Relaxed structures from a DFT study of Ga on Al's site next to Ge on Al's site in AlN (P63mc)

They can include metastable forms, forms that only their symmetry keeps from distorting, and reference structures, such as a clean host or a free molecule. Many lattices were held, and may come from another functional. Learned potentials proposed many of the starting structures, and made any amorphous part.

A supercell with the defect (78 Al, 1 Ga, 1 Ge and 80 N atoms, net moment 1 μB), relaxed in HSE06:
160
Lattice="-12.4285 0 0 6.2142 -5.3817 9.9579 -1.5536 13.4542 0" pbc="T T T"
Al -6.213 1.79 0
Al -3.108 1.79 0
Al -7.772 4.484 0.013
Al -4.66 4.483 0.003
Al -1.549 4.485 0.013
Al -12.427 7.18 0.004
Al -9.324 7.177 0.004
Al -6.213 7.174 0.003
Al -3.106 7.176 0.004
Al -10.874 9.871 0.004
Al -7.767 9.866 0.002
Al -4.662 9.867 0.005
Al -1.553 9.871 0.006
Ga -12.428 12.598 0.013
N -9.196 1.803 1.814
N -0.125 1.803 1.814
N -7.759 -0.899 1.899
N -4.661 -0.9 1.901
N -1.563 -0.899 1.9
N -6.193 1.794 1.9
N -3.129 1.794 1.9
N -10.876 4.485 1.886
N -7.775 4.485 1.911
N -4.66 4.488 1.903
N -1.547 4.486 1.911
N -9.327 7.182 1.904
N -6.215 7.174 1.903
N -3.102 7.182 1.905
N 0.001 7.186 1.903
N -10.884 9.898 1.906
N -7.769 9.864 1.903
N -4.661 9.864 1.905
N -1.543 9.898 1.908
N -10.875 -0.789 1.992
Al -7.721 0.889 2.487
Al -4.661 0.895 2.494
Al -1.6 0.888 2.487
Al -9.334 3.574 2.495
Al -6.215 3.589 2.488
Al -3.106 3.589 2.489
Al 0.012 3.573 2.496
Al -10.877 6.276 2.485
Al -7.771 6.279 2.489
Al -4.659 6.281 2.488
Al -1.55 6.28 2.49
Al -9.328 8.978 2.488
Al -6.215 8.966 2.489
Al -3.1 8.978 2.487
Al 0.001 8.981 2.493
Al -10.866 11.69 2.515
Al -7.764 11.655 2.49
Al -4.665 11.655 2.49
Al -1.562 11.69 2.515
Ge -10.875 1.087 2.567
N -9.319 -1.798 4.406
N -6.216 -1.792 4.389
N -3.105 -1.791 4.39
N -0.002 -1.797 4.406
N -7.769 0.898 4.389
N -4.661 0.897 4.394
N -1.551 0.897 4.389
N -9.317 3.577 4.401
N -6.213 3.586 4.391
N -3.107 3.586 4.391
N -0.004 3.576 4.401
N -7.767 6.277 4.389
N -4.661 6.278 4.389
N -1.551 6.277 4.389
N 1.552 6.268 4.386
N -9.324 8.966 4.387
N -6.214 8.971 4.39
N -3.105 8.969 4.386
N 0.001 8.967 4.391
N 1.554 0.857 4.542
Al -7.768 -0.895 4.987
Al -4.661 -0.897 4.976
Al -1.553 -0.896 4.988
Al 1.554 -0.94 5.032
Al -9.306 1.795 5.025
Al -6.213 1.795 4.983
Al -3.108 1.795 4.983
Al -0.015 1.794 5.025
Al -7.765 4.484 4.979
Al -4.661 4.483 4.977
Al -1.555 4.483 4.98
Al 1.554 4.473 4.982
Al -9.324 7.168 4.969
Al -6.214 7.174 4.975
Al -3.106 7.172 4.97
Al 0.002 7.171 4.976
Al -7.771 9.866 4.971
Al -4.658 9.867 4.971
Al -1.554 9.86 4.98
Al 1.555 9.86 4.98
N -6.221 -3.586 6.869
N -3.101 -3.585 6.868
N 0.003 -3.591 6.875
N 3.104 -3.59 6.875
N -7.772 -0.894 6.883
N -4.661 -0.894 6.872
N -1.55 -0.894 6.883
N 1.554 -0.92 6.922
N -6.215 1.794 6.883
N -3.106 1.793 6.883
N -0.008 1.794 6.912
N 3.116 1.796 6.912
N -7.767 4.484 6.881
N -4.661 4.483 6.879
N -1.554 4.482 6.883
N 1.554 4.478 6.884
N -9.324 7.166 6.866
N -6.214 7.177 6.877
N -3.105 7.168 6.867
N 0.001 7.172 6.877
Al -6.214 8.979 7.442
Al -3.1 8.961 7.447
Al 3.099 8.96 7.446
Al -6.215 -1.788 7.456
Al -3.106 -1.787 7.456
Al -0.006 -1.803 7.486
Al 3.114 -1.804 7.486
Al -7.762 0.895 7.486
Al -4.661 0.899 7.468
Al -1.559 0.895 7.486
Al 1.554 0.888 7.474
Al -6.214 3.59 7.472
Al -3.108 3.588 7.472
Al -0.002 3.59 7.481
Al 3.11 3.592 7.482
Al -7.769 6.28 7.461
Al -4.659 6.279 7.46
Al -1.553 6.277 7.465
Al 1.553 6.275 7.466
Al 0.001 8.967 7.467
N -1.536 -4.496 9.336
N 4.643 -4.497 9.336
N -4.66 -4.416 9.335
N -6.218 -1.777 9.348
N -3.104 -1.776 9.349
N 1.554 -4.486 9.366
N -0.005 -1.796 9.383
N 3.114 -1.796 9.383
N -4.661 0.904 9.367
N -1.556 0.897 9.382
N 1.555 0.896 9.377
N 4.664 0.899 9.382
N -6.214 3.595 9.374
N -3.108 3.59 9.375
N 0 3.589 9.378
N 3.109 3.592 9.382
N -7.797 6.272 9.361
N -4.631 6.272 9.361
N -1.548 6.276 9.367
N 1.548 6.276 9.367
Al -6.248 -3.573 9.898
Al -3.073 -3.573 9.898
Al -4.661 -0.894 9.945
Al -3.093 7.178 9.953
Al 0 7.176 9.956
Al 3.093 7.178 9.953
